Calculations on CuZnTe2 (P3m1, #156) with r²SCAN yield a volume of 27 Å³ per atom.